Compound, Case, Theory, Electronic energy difference (triplet minus singlet) [eV]
gaseous MoCl(NCMe)2⁻, "singlet, anion of: bis(acetonitrile)chloromolybdenum", B2GP-PLYP-D3(BJ)//ωB97X-D3(BJ), 0.54